Calculated properties

HSE06 on r²SCAN+rVV10 geometries gives wurtzite AlN:Zr with 6.25% cation-site substitution and 2.08% of cation sites vacant for charge compensation (Al44Zr3N48 SQS (one configuration), (0001) film strained biaxially by -3%, homogeneous +P to -P or reverse switching through the layered hexagonal structure) a theoretical band gap (at the transition state) of 3.68 eV.

HSE06 predicts that Sn substituting for Ga, with H added, near the a-HfO2/a-InGa3Zn2O8 interface (z = 1.2 Å into amorphous InGa3Zn2O8, with z = 0 at interface 1) (remark: one site in one model; includes a wider rearrangement of the stack; its depth differs with its charge; not checked against measurements) has a dissociation energy for release of a free H atom, defect charge q = 0 in both initial and final states of 3.12 eV.

r²SCAN on HSE06 geometries predicts that Cr on Zr's site in monoclinic ZrO2 (P21/c) (charge -2, spin 2, about C1 symmetry, nucleus: Zr with 7 O at 2.05 to 2.32 Å, 3.52 Å from the atom with the most spin) (remark: hardly checked against measurements for such a metal; the isotropic part lacks core polarization; in a test radical the isotropic part was over 25% off the all-electron value) has an axial hyperfine parameter b of ⁹¹Zr (defined by A∥ = a + 2b) of -0.17 MHz.

TASK on r²SCAN geometries predicts that cubic BN (F-43m) with Si on 1.56% of the N sites (1.3×10²¹ cm⁻³) (periodic array of neutral dopants, at the undoped r2SCAN lattice, site symmetry 3m, no spin-orbit coupling) (remark: not checked against measurements; another form is close in energy, and other methods may prefer it) has a total moment μ_tot per dopant of 1 μB, a local magnetization on Si of 0.22 μB and a magnetic moment on the atoms neighboring Si of 0.29 μB.